Simulation summary

## aluminium (space group Fm-3m), H-S pair (interstitial H and S off-centre on a vacant Al site), 108-site supercell, 4.40 Å apart, sharing 1 host neighbour, H beside 4 Al, S beside 4 Al
RPBE on rescaled r²SCAN geometries results
remark: not checked against measurements; may include binding to the vacancy beside S
E_bind (> 0 attractive, < 0 repulsive): 0.012 eV

## one S atom on free-standing monolayer h-BN with a four-atom hole (one N and its three neighbours) whose 6 rim atoms each carry one H
r²SCAN+rVV10 results
remark: barely checked against measurements
energy released on binding the free atom at its most stable site: 1.14 eV
energy relative to an adatom on the pristine sheet, at its deepest site: -0.40 eV

## metallic rhodium (space group Fm-3m), Ti-H pair (Ti on Rh's site and interstitial H), 108-site supercell, 1.90 Å apart, sharing 3 host neighbours, H beside 3 Rh
r2SCAN results
remark: not checked against measurements
E_bind (> 0 attractive, < 0 repulsive): -0.204 eV

## copper (space group Fm-3m), Ir-H pair (Ir on Cu's site and interstitial H), 108-site supercell, 1.74 Å apart, sharing 4 host neighbours, H beside 5 Cu
RPBE on rescaled r²SCAN geometries results
remark: not checked against measurements
E_bind (> 0 attractive, < 0 repulsive): 0.196 eV

## molybdenum (space group Im-3m), C-S pair (interstitial C and S on Mo's site), 108-site supercell, 2.79 Å apart, sharing no host neighbours, C beside 5 Mo
r2SCAN results
remark: not checked against measurements; the interaction reaches far, so further shells and periodic images may matter; may not be converged with the k-mesh
E_bind (> 0 attractive, < 0 repulsive): 0.108 eV

## one Cs atom on suspended single-layer 1H-MoSe2 with two adjacent Se2 double vacancies, each an empty column
HSE06+rVV10 on r²SCAN+rVV10 geometries results
remark: the same calculation in r2SCAN+rVV10 missed its lab check
binding strength at the deepest site, measured from the isolated atom (positive if bound): 3.47 eV
energy at the penetration transition state, referenced to the free atom: -1.23 eV
energy at the most stable site relative to an adatom on the pristine sheet: -1.65 eV
transition-state energy for passing through the sheet, relative to an adatom on the pristine sheet: 0.59 eV

## single Ca atom on suspended graphene with a hexavacancy (one C6 ring missing) whose 6 rim atoms are each saturated with one F
rev-vdW-DF2 on r²SCAN+rVV10 geometries results
remark: the same calculation in r2SCAN+rVV10 missed its lab check; a lower state that displaces an atom of the sheet isn't counted
binding strength at the deepest site, measured from the isolated atom (positive if bound): 1.84 eV
energy at the most stable site relative to an adatom on the pristine sheet: -0.92 eV

## one Zr atom on free-standing single-layer 1T-PtSe2 with one Pt atom removed
RPBE on r²SCAN+rVV10 geometries results
remark: the same calculation in r2SCAN+rVV10 missed its lab check; may not be converged; the atom pulls one of the sheet's from its place; a much deeper state that heals the lattice may be missing
binding strength at the deepest site, measured from the isolated atom (positive if bound): 11.00 eV
energy at the most stable site relative to an adatom on the pristine sheet: -7.71 eV

## one Sn atom on free-standing monolayer 1H-MoTe2 with one Te vacancy in the upper face
RPBE on r²SCAN+rVV10 geometries results
remark: the same calculation in r2SCAN+rVV10 missed its lab check
binding strength at the deepest site, measured from the isolated atom (positive if bound): 2.90 eV
energy at the penetration transition state, referenced to the free atom: 1.36 eV
energy at the most stable site relative to an adatom on the pristine sheet: -2.20 eV
transition-state energy for passing through the sheet, relative to an adatom on the pristine sheet: 2.06 eV

## Pb single atom on a free-standing 1H-WSe2 monolayer with a single O-for-Se substitution in the top Se layer
HSE06+rVV10 on r²SCAN+rVV10 geometries results
remark: the same calculation in r2SCAN+rVV10 missed its lab check
binding strength at the deepest site, measured from the isolated atom (positive if bound): 1.11 eV
energy at the penetration transition state, referenced to the free atom: 4.45 eV
energy at the most stable site relative to an adatom on the pristine sheet: -0.16 eV
transition-state energy for passing through the sheet, relative to an adatom on the pristine sheet: 5.40 eV

## ruthenium monoaluminide (space group Pm-3m), C-C pair (interstitial C), CsCl type structure, 108-site supercell, 3.06 Å apart, sharing 2 host neighbours, each C beside 2 Al and 4 Ru
RPBE on rescaled r²SCAN geometries results
remark: not checked against measurements
E_bind (> 0 attractive, < 0 repulsive): -0.196 eV

## one Hf atom on suspended single-layer 1H-WSe2 with two adjacent Se2 double vacancies, each an empty column
rev-vdW-DF2 on r²SCAN+rVV10 geometries results
remark: the same calculation in r2SCAN+rVV10 missed its lab check; at its deepest site the atom has taken the place of one W, which it pushed off
binding strength at the deepest site, measured from the isolated atom (positive if bound): 6.03 eV
energy at the most stable site relative to an adatom on the pristine sheet: -4.39 eV

## free-standing monolayer h-BN with a four-atom hole (one N and its three neighbours) whose 6 rim atoms are O-substituted, plus one adsorbed Cd atom
RPBE on r²SCAN+rVV10 geometries results
remark: the same calculation in r2SCAN+rVV10 missed its lab check
binding strength at the deepest site, measured from the isolated atom (positive if bound): -0.19 eV
energy at the penetration transition state, referenced to the free atom: 2.58 eV
energy at the most stable site relative to an adatom on the pristine sheet: 0.07 eV
transition-state energy for passing through the sheet, relative to an adatom on the pristine sheet: 2.46 eV

## one Ca atom on free-standing monolayer 1H-WS2 with two neighbouring S vacancies in the upper face
HSE06+rVV10 on r²SCAN+rVV10 geometries results
remark: the same calculation in r2SCAN+rVV10 missed its lab check; at its deepest site the atom has taken the place of one S, which it pushed off
binding strength at the deepest site, measured from the isolated atom (positive if bound): 3.83 eV
energy at the most stable site relative to an adatom on the pristine sheet: -2.87 eV